Computed values

Crystal & Symmetry & System & Theory & Remark & Result \\
\hline
ordered Cd₀.₂₅Zn₀.₇₅Te & No. 215 & oxygen at an interstitial site (Oᵢ) & the study of a defect in DD-RSH-CAM (in r2SCAN+rVV10's lattice) & - & defect acceptor level above the VBM (DD-RSH-CAM) 1.35 eV; deepest defect level from the nearest band edge (DD-RSH-CAM) 1.14 eV \\
Ba6Mg23 & Fm-3m & - & r2SCAN & - & bulk modulus K 26 GPa \\
Ca11Pt4In9 & Cmmm & - & r2SCAN & - & bulk modulus K 45 GPa \\
AgIn15Se16S8 & P1 & - & r2SCAN+rVV10 & - & modulus of rigidity (G) 9 GPa; Young's modulus (Y) 23 GPa \\
YAlSe₃ & No. 14 & - & r2SCAN & - & volume 27.7 Å³/atom \\
CaCu₃O₄ & No. 223 & - & r2SCAN+U, under hydrostatic pressure & - & hydrostatic bulk modulus 166 GPa \\
MoRu2 & Cmcm & (001) surface, slab: large & r2SCAN & - & E_ads of H₂O (r2SCAN) -0.68 eV; E_ads of NH₃ (r2SCAN) -1.04 eV; r²SCAN relative adsorption energy ΔΔE_ads(H₂O − NH₃) 0.358 eV \\
MgB₇ & No. 74 & aluminum at an interstitial site (Alᵢ) & the study of a defect (r2SCAN, against HSE06's band edges) & - & defect formation energy for a midgap Fermi level, minimized over the allowed atomic chemical potentials 2.53 eV; interstitial formation energy at mid-gap (elemental reference) 2.43 eV \\
GdY₂Ni₉ & No. 166 & - & r2SCAN & - & net magnetization 0.44 μB/atom \\
TiNb₇ & No. 229 & - & r2SCAN & the magnetic order is undecided & maximum local magnetic moment 0.33 μ_B; net magnetization 0.00 T; magnitude of the spin polarization at the Fermi level 0.00 %; ferromagnetic stabilization energy relative to the lowest competing magnetic order -2 meV per magnetic atom \\
Ta₂V₃Mn & No. 166 & (022̄1) surface, sites: 1 & RPA, on RPBE's structures & - & E_ads(H) from the RPA -1.17 eV \\
Pb₃TiO₅ & No. 4 & selenium at an interstitial site (Seᵢ) & r2SCAN, against HSE06's band edges & - & position of the defect's donor level below E_CBM 2.49 eV; acceptor ionisation energy (EA − EV) 1.71 eV; deepest defect level measured from the nearest band edge 1.71 eV \\